Computed values

formula & case & method & d_Pt–O (newly formed bond, final state) [Å] \\
\hline
hydroxylated α-Al2O3(0001), with 15.3 bridging OH per nm² & reaction O-H* + Pt(acac)2 → O-Pt(acac)* + Hacac (first ligand exchange), 1.37 nm² cell & r2SCAN+rVV10 & 2.00 \\